Calculations on Ag_Hf in monoclinic HfO2 (charge -2, spin 1/2, about C1 symmetry, nucleus: O with 2 Hf at 1.97 to 2.07 Å and 1 Ag at 2.07 Å, 2.07 Å from the atom with the most spin) with r2SCAN on HSE06 geometries yield a quadrupole coupling eQVzz/h of ¹⁷O of -2.91 MHz and a net spin on the atom (in its Voronoi cell) of 0.111 electrons.
Calculations on Al on Ge's site next to Al on Ge's site in α-quartz GeO2 in P3121 (charge -1, spin 1/2, about C1 symmetry, nucleus: O with 1 Ge at 1.71 Å and 1 Al at 1.73 Å, 2.73 Å from the atom with the most spin) with r2SCAN on HSE06 geometries yield a quadrupole coupling eQVzz/h of ¹⁷O of -5.66 MHz and a net spin on the atom (in its Voronoi cell) of 0.074 electrons.